Mn-Fe-Pd-Ni compound MnFePd3Ni3 (Pmm2, no. 25) by vdW-DF -> net spin moment 1.20 μB/atom
Nb-Mo-Co compound Nb2MoCo9 (P63mc, no. 186) by DFT (PBE) -> net spin moment 0.86 μB/atom
MoTa2VO8 (Cm) by DFT (r2SCAN) -> net spin moment 0.25 μB/atom
Ti-Cu-Al compound Ti7Cu3Al4 (P4mm, no. 99), -3% biaxial strain in the (001) plane by DFT (PBE) -> net spin moment 0.01 μB/atom
cubic spinel Cr2CdO4 by DFT-LDA -> net spin moment 0.86 μB/atom
FeNiO2 (iron nickel oxide) (C2/m, no. 12) by SCAN -> net spin moment 0.00 μB/atom
LiSrMn2F11 (I4/mcm) by PBE+U -> net spin moment 0.40 μB/atom
cubic CrN by hybrid DFT (HSE06) (remark: not the ground state) -> net spin moment 1.49 μB/atom
FeCoB2 (iron cobalt boride) (P21/m, no. 11), +1.5% uniaxial strain along [001] by DFT (PBEsol) -> net spin moment 0.27 μB/atom
Sr2CaRu3O9 (P4/mmm) by HSE03 -> net spin moment 0.41 μB/atom
CoSi (cobalt silicide) (Pnma, no. 62) by r2SCAN+rVV10 -> net spin moment 0.22 μB/atom
rock-salt NiO, +2.4% biaxial strain in the (001) plane by DFT (PBE) (remark: not the ground state; doubtful) -> net spin moment 0.00 μB/atom